Calculated properties

HISS run on InAlBP3 (Pmn21) finished: calculated E_gap = 1.5 eV
GGA-PBEsol run on Mn-Fe-Al compound Mn2Fe3Al3 (No. 71), (010) face, film 9.9 angstroms in thickness (remark: doubtful) finished: calculated E_gap = 0.0 eV
HSE06 run on Ni-Cu-Al compound Ni2CuAl3 (No. 123) finished: calculated E_gap = 0.0 eV
HSE06 run on Ta-Ru compound TaRu3 (No. 166) finished: calculated E_gap = 0.0 eV
HSE06 run on ordered Cd0.5Zn0.5O (No. 36), (010) face, film 6.3 angstroms in thickness finished: calculated E_gap = 1.6 eV
vdW-DF2 run on ScIn3S6 (P21/m) finished: calculated E_gap = 1.2 eV
HSE06 run on MnPd3Al4 (P4/mmm), (110) surface, 8.4 Å film finished: calculated E_gap = 0.0 eV
TM run on CsKMnCl4Br2 (I-4m2) finished: calculated E_gap = 1.0 eV